{"compound": "the reaction TaCp(NH)(CO)* → TaCp(CO)* + NH* on N-terminated ε-TaN(10-11)", "method": "harmonic transition-state theory on RPBE//rev-vdW-DF2", "remark": "the saddle has no imaginary mode on a rigid slab; the barrier may be too low, as DFT didn't follow the whole path", "log10 of the forward rate constant in s⁻¹ at 200 °C": 9.7, "log10 of the forward rate constant in s⁻¹ at 300 °C": 10.3, "log10 of the forward rate constant in s⁻¹ at 400 °C": 10.7, "log10 of the site-normalized backward rate constant in s⁻¹ at unit coverages, 300 °C": 4.3}
{"compound": "SiH3* dissociation to SiH2* + H* on the NiSi(111) surface exposing both Ni and Si", "method": "harmonic transition-state theory on optB88-vdW//rev-vdW-DF2", "remark": "the same calculation in rev-vdW-DF2 missed its lab check on barriers", "log10 of the forward rate constant in s⁻¹ at 200 °C": 7.0, "log10 of the forward rate constant in s⁻¹ at 300 °C": 7.9, "log10 of the forward rate constant in s⁻¹ at 400 °C": 8.6, "log10 of the site-normalized backward rate constant in s⁻¹ at unit coverages, 300 °C": 5.3}
{"compound": "C2H4(a) → 2 CH2(a) step on a tetragonal WSi2(112) slab with Si termination", "method": "harmonic transition-state theory on optB88-vdW//rev-vdW-DF2", "remark": "the same calculation in rev-vdW-DF2 missed its lab check on barriers", "log10 of the forward rate constant in s⁻¹ at 200 °C": -4.3, "log10 of the forward rate constant in s⁻¹ at 300 °C": -1.2, "log10 of the forward rate constant in s⁻¹ at 400 °C": 1.0, "log10 γ at 300 °C, γ = reaction probability per gas-surface collision": -6.9}
{"compound": "CNC(CH3)NC* dissociation to CNC(CH2)NC* + H* at the (0001) surface of cobalt", "method": "harmonic transition-state theory on optB88-vdW//rev-vdW-DF2", "remark": "the same calculation in rev-vdW-DF2 missed its lab check on barriers", "log10 of the forward rate constant in s⁻¹ at 200 °C": -3.3, "log10 of the forward rate constant in s⁻¹ at 300 °C": -0.7, "log10 of the forward rate constant in s⁻¹ at 400 °C": 1.1, "log10 of the site-normalized backward rate constant in s⁻¹ at unit coverages, 300 °C": 4.3}
{"compound": "H–Si bond cleavage in adsorbed SiH on Cu(111), leaving H* and Si*", "method": "harmonic transition-state theory on optB88-vdW//rev-vdW-DF2", "remark": "the same calculation in rev-vdW-DF2 missed its lab check on barriers", "log10 of the forward rate constant in s⁻¹ at 200 °C": 8.5, "log10 of the forward rate constant in s⁻¹ at 300 °C": 9.3, "log10 of the forward rate constant in s⁻¹ at 400 °C": 9.9, "log10 of the site-normalized backward rate constant in s⁻¹ at unit coverages, 300 °C": 11.4}
{"compound": "the reaction CH3CH(CH2)CH3* → CH3CH(CH2)CH2* + H* on Al/Ir-terminated IrAl(110)", "method": "harmonic transition-state theory on rev-vdW-DF2", "remark": "this method missed its lab check on barriers", "log10 of the forward rate constant in s⁻¹ at 200 °C": 8.1, "log10 of the forward rate constant in s⁻¹ at 300 °C": 8.8, "log10 of the forward rate constant in s⁻¹ at 400 °C": 9.4, "log10 of the site-normalized backward rate constant in s⁻¹ at unit coverages, 300 °C": 5.8}
{"compound": "the reaction COH* → OH* + C* on Si-terminated Mo5Si3(110)", "method": "harmonic transition-state theory on r2SCAN+rVV10//rev-vdW-DF2", "remark": "the same calculation in rev-vdW-DF2 missed its lab check on barriers", "log10 of the forward rate constant in s⁻¹ at 200 °C": -0.2, "log10 of the forward rate constant in s⁻¹ at 300 °C": 2.0, "log10 of the forward rate constant in s⁻¹ at 400 °C": 3.6, "log10 of the site-normalized backward rate constant in s⁻¹ at unit coverages, 300 °C": -0.9}
{"compound": "SiH2Cl* → SiH2* + Cl* on the Si-terminated Mo3Si(110) surface", "method": "harmonic transition-state theory on RPBE//rev-vdW-DF2", "log10 of the forward rate constant in s⁻¹ at 200 °C": 10.4, "log10 of the forward rate constant in s⁻¹ at 300 °C": 10.7, "log10 of the forward rate constant in s⁻¹ at 400 °C": 11.0, "log10 of the site-normalized backward rate constant in s⁻¹ at unit coverages, 300 °C": 11.4}
{"compound": "reaction Ru(CH3C(O)CC(CH3)O)(acac)2* → Ru(acac)2* + CH3C(O)CC(CH3)O* on Ru/Si-terminated CsCl-type RuSi(110)", "system": "acac: acetylacetonate", "method": "harmonic transition-state theory on rev-vdW-DF2", "remark": "this method missed its lab check on barriers", "log10 of the forward rate constant in s⁻¹ at 200 °C": 7.9, "log10 of the forward rate constant in s⁻¹ at 300 °C": 8.8, "log10 of the forward rate constant in s⁻¹ at 400 °C": 9.4, "log10 of the site-normalized backward rate constant in s⁻¹ at unit coverages, 300 °C": 5.4}
{"compound": "Ti(NH)I2* → Ti(HI)NI* on N/Ti-terminated TiN(100)", "method": "harmonic transition-state theory on rev-vdW-DF2", "remark": "this method missed its lab check on barriers", "log10 of the forward rate constant in s⁻¹ at 200 °C": -15.4, "log10 of the forward rate constant in s⁻¹ at 300 °C": -10.4, "log10 of the forward rate constant in s⁻¹ at 400 °C": -6.8, "log10 k_b(300 °C) in s⁻¹, backward reaction": 10.9}
{"compound": "dissociation step *MoO(CH2CHCH2) → *MoO + *CH2CHCH2 on the (110) facet of Mo", "method": "harmonic transition-state theory on rev-vdW-DF2", "remark": "this method missed its lab check on barriers; no saddle, as the path falls straight to the products", "log10 of the forward rate constant in s⁻¹ at 200 °C": -0.1, "log10 of the forward rate constant in s⁻¹ at 300 °C": 2.1, "log10 of the forward rate constant in s⁻¹ at 400 °C": 3.6, "log10 of the site-normalized backward rate constant in s⁻¹ at unit coverages, 300 °C": 5.4}
{"compound": "surface reaction CH3NH_ads → CH3_ads + NH_ads at the Hf/N-terminated (100) surface of HfN", "method": "harmonic transition-state theory on rev-vdW-DF2", "remark": "this method missed its lab check on barriers; the program warned about an electronic state", "log10 of the forward rate constant in s⁻¹ at 200 °C": -7.7, "log10 of the forward rate constant in s⁻¹ at 300 °C": -3.9, "log10 of the forward rate constant in s⁻¹ at 400 °C": -1.2, "log10 of the site-normalized backward rate constant in s⁻¹ at unit coverages, 300 °C": -6.8}
{"compound": "the reaction Ir(MeCp)* + O* → Ir* + cyclo[C(CH3)(O)CHCHCHCH]* on Ir(211)", "method": "harmonic transition-state theory on r2SCAN+rVV10//rev-vdW-DF2", "remark": "the same calculation in rev-vdW-DF2 missed its lab check on barriers; the saddle is only one stage's, and another may be higher; the barrier may be too low, as DFT didn't follow the whole path; DFT didn't follow the whole path", "log10 of the site-normalized forward rate constant in s⁻¹ at unit coverages, 200 °C": -25.7, "log10 of the site-normalized forward rate constant in s⁻¹ at unit coverages, 300 °C": -19.1, "log10 of the site-normalized forward rate constant in s⁻¹ at unit coverages, 400 °C": -14.5, "log10 of the site-normalized backward rate constant in s⁻¹ at unit coverages, 300 °C": -9.3}
{"compound": "reaction Al(CH3CH(CH2)CH3)2(CH3CH(CH3)O)* → Al(CH3CH(CH2)CH3)2* + CH3CH(CH3)O* on Al-terminated γ-TiAl(110)", "method": "harmonic transition-state theory on rev-vdW-DF2", "remark": "this method missed its lab check on barriers", "log10 of the forward rate constant in s⁻¹ at 200 °C": 5.0, "log10 of the forward rate constant in s⁻¹ at 300 °C": 6.4, "log10 of the forward rate constant in s⁻¹ at 400 °C": 7.4, "log10 of the site-normalized backward rate constant in s⁻¹ at unit coverages, 300 °C": 6.9, "log10 γ at 300 °C, γ = reaction probability per gas-surface collision": 0.0}
{"compound": "SiH2I2* → SiH2I* + I* on the Si-terminated CoSi2(111) surface", "method": "harmonic transition-state theory on r2SCAN+rVV10//rev-vdW-DF2", "remark": "the same calculation in rev-vdW-DF2 missed its lab check on barriers", "log10 of the forward rate constant in s⁻¹ at 200 °C": 10.1, "log10 of the forward rate constant in s⁻¹ at 300 °C": 10.5, "log10 of the forward rate constant in s⁻¹ at 400 °C": 10.8, "log10 of the site-normalized backward rate constant in s⁻¹ at unit coverages, 300 °C": -3.1, "log10 γ at 300 °C, γ = reaction probability per gas-surface collision": -2.0}
{"compound": "surface reaction Al(CH3)ClF_ads → AlClF_ads + CH3_ads at the Al/Rh-terminated (110) surface of RhAl", "method": "harmonic transition-state theory on r2SCAN+rVV10//rev-vdW-DF2", "remark": "the same calculation in rev-vdW-DF2 missed its lab check on barriers", "log10 of the forward rate constant in s⁻¹ at 200 °C": 9.4, "log10 of the forward rate constant in s⁻¹ at 300 °C": 9.9, "log10 of the forward rate constant in s⁻¹ at 400 °C": 10.2, "log10 of the site-normalized backward rate constant in s⁻¹ at unit coverages, 300 °C": 10.0, "log10 γ at 300 °C, γ = reaction probability per gas-surface collision": 0.0}
{"compound": "reaction Ru(tmm)(CO)3* → Ru(CH2C(CH)CH2)(CO)3* + H* on Ru(0001) precovered with 10.1 O per nm²", "system": "1.59 nm² cell, tmm: trimethylenemethane", "method": "harmonic transition-state theory on r2SCAN+rVV10//rev-vdW-DF2", "remark": "the same calculation in rev-vdW-DF2 missed its lab check on clean surfaces' barriers; may be too fast, as any rise to the separated fragments isn't counted", "log10 of the forward rate constant in s⁻¹ at 200 °C": 3.7, "log10 of the forward rate constant in s⁻¹ at 300 °C": 5.3, "log10 of the forward rate constant in s⁻¹ at 400 °C": 6.4, "log10(s_r) at 300 °C, with s_r the reactive sticking coefficient without blocking by the layer": 0.0}
{"compound": "surface reaction SiF2I(ads) → SiF2(ads) + I(ads) on C49-TiSi2(021) with Si termination (lattice parameters a < c < b)", "method": "harmonic transition-state theory on RPBE//rev-vdW-DF2", "remark": "a pose with a barely broken bond is lower; the surface itself rearranges; an earlier saddle may be higher", "log10 of the forward rate constant in s⁻¹ at 200 °C": 7.9, "log10 of the forward rate constant in s⁻¹ at 300 °C": 8.7, "log10 of the forward rate constant in s⁻¹ at 400 °C": 9.2}
{"compound": "the reaction Co(CO)2(NO)* → Co(CO)2* + NO* on Co/Si-terminated CoSi(100)", "method": "harmonic transition-state theory on RPBE//rev-vdW-DF2", "remark": "no saddle was found on the path", "log10 of the forward rate constant in s⁻¹ at 200 °C": 11.8, "log10 of the forward rate constant in s⁻¹ at 300 °C": 12.2, "log10 of the forward rate constant in s⁻¹ at 400 °C": 12.5, "log10 of the site-normalized backward rate constant in s⁻¹ at unit coverages, 300 °C": 10.3}
{"compound": "conversion of cyclo[CH(SiH2)CHCHCHCH](ads) to Cp(ads) and SiH2(ads) on TiSi(210) terminated by silicon (cell setting b < c < a)", "method": "harmonic transition-state theory on RPBE//rev-vdW-DF2", "remark": "the saddle is mainly another motion than the bond's breaking", "log10 of the forward rate constant in s⁻¹ at 200 °C": 6.8, "log10 of the forward rate constant in s⁻¹ at 300 °C": 7.8, "log10 of the forward rate constant in s⁻¹ at 400 °C": 8.6, "log10 of the site-normalized backward rate constant in s⁻¹ at unit coverages, 300 °C": 3.8}
{"compound": "CH3C(N)NH2* dissociation to CH3C(N)NH* + H* on the CoAl(110) surface exposing both Al and Co", "method": "harmonic transition-state theory on rev-vdW-DF2", "remark": "this method missed its lab check on barriers", "log10 of the forward rate constant in s⁻¹ at 200 °C": 4.8, "log10 of the forward rate constant in s⁻¹ at 300 °C": 6.3, "log10 of the forward rate constant in s⁻¹ at 400 °C": 7.4, "log10 of the site-normalized backward rate constant in s⁻¹ at unit coverages, 300 °C": 1.8}
{"compound": "AlHF2* dissociation to AlHF* + F* on the NiAl(110) surface exposing both Al and Ni", "method": "harmonic transition-state theory on rev-vdW-DF2", "remark": "this method missed its lab check on barriers", "log10 of the forward rate constant in s⁻¹ at 200 °C": 3.9, "log10 of the forward rate constant in s⁻¹ at 300 °C": 5.6, "log10 of the forward rate constant in s⁻¹ at 400 °C": 6.7, "log10 of the site-normalized backward rate constant in s⁻¹ at unit coverages, 300 °C": 12.1, "log10 γ at 300 °C, γ = reaction probability per gas-surface collision": 0.0}
{"compound": "cleavage of cyclo[CH(SiH2)CHCHCHCH]* to give C5H5* and SiH2* over Si-terminated PtSi(011) (unit cell with b < a < c)", "method": "harmonic transition-state theory on RPBE//rev-vdW-DF2", "remark": "a much lower path may exist", "log10 of the forward rate constant in s⁻¹ at 200 °C": 4.2, "log10 of the forward rate constant in s⁻¹ at 300 °C": 6.0, "log10 of the forward rate constant in s⁻¹ at 400 °C": 7.2, "log10 of the site-normalized backward rate constant in s⁻¹ at unit coverages, 300 °C": 8.6}
{"compound": "reaction Rh(CH2CHCHCH2)(Cp)* + O* → Rh(Cp)* + CH2CHCHCH2O* on Rh(111)", "method": "harmonic transition-state theory on optB88-vdW//rev-vdW-DF2", "remark": "the same calculation in rev-vdW-DF2 missed its lab check on barriers; DFT didn't follow the whole path", "log10 of the site-normalized forward rate constant in s⁻¹ at unit coverages, 200 °C": -10.0, "log10 of the site-normalized forward rate constant in s⁻¹ at unit coverages, 300 °C": -6.1, "log10 of the site-normalized forward rate constant in s⁻¹ at unit coverages, 400 °C": -3.3, "log10 of the site-normalized backward rate constant in s⁻¹ at unit coverages, 300 °C": -5.8}